Simulation summary

CaLaRh4In2 (P-6m2, hexagonal) | PET-OMAD-S (machine-learned potential) | volume per atom: 20 Å³ per atom
CsMg4Bi3 (P4/mmm, tetragonal), indium incorporated on the magnesium sublattice, 1 in every 16 substituted | r2SCAN+rVV10+SOC (remark: doubtful: the k-mesh, or the interpolation on it, may be too coarse) | substitution energy E_sub: 1.0 eV
K2NiF4-type Sr2CrO4, (001) surface plane, thickness t = 12.6 Å | DFT (r2SCAN) | surface energy: 0.7 J m-2
K3Ta2PbO9 (P-3m1, trigonal), neutral missing oxygen atom (next to 2 Ta), 30-atom cell, chemical potentials of the pure elements | SevenNet-l3i5 (machine-learned potential) | E_f: 0.7 eV
Ti3VO8 (Immm, orthorhombic) | PET-OMat-S (machine-learned potential) | alloy formation enthalpy from the P42/mnm parent compounds VO2 and TiO2: 11.10 meV/atom
CdGe2O5 (P-1, triclinic), (100) surface plane, thickness t = 9.7 Å | DFT (r2SCAN) | electron affinity: 5.0 eV
CsLiMnTe2 (I-4m2, tetragonal), gallium incorporated on the manganese sublattice, 1 in every 5 substituted | r2SCAN+rVV10 (remark: not the ground state) | M_tot per cell: 19 μ_B | largest local spin magnetic moment μ_spin: 4.473 μ_B
Y2PtGa2 (C2/m), (010) surface, 8.5 Å film | vdW-DF3-opt2 (remark: doubtful: it includes the strain energy of another functional's geometry) | surface energy: 1.5 J m-2
BaPbCl4 (P4/mmm), neutral Pb vacancy, 24-atom cell, from the pure elements | DFT (PBEsol) (remark: doubtful) | E_f: 5.6 eV
YSc5InN7 (Cm, monoclinic), carbon incorporated on the nitrogen sublattice (site 3 of 7), 1 in every 28 substituted | DFT (r2SCAN) | substitution energy E_sub: 3.9 eV
In2Ga2S3Se (Cm, monoclinic) | rev-vdW-DF2 | E_f: -0.6 eV per atom
ScAgAs2 (P4/nmm, tetragonal) | DFT (PBEsol) | volume per atom: 18 Å³ per atom